First-principles data

According to LDA on r2SCAN geometries, slip by 1/3[-12-10] on (10-10) in GaN (space group #186) (slip between atomic layers 1.82 Å apart, 2% in-plane biaxial tension) (remark: not checked against measurements) has an unstable SFE with both in-plane and out-of-plane relaxation of 2611 mJ/m².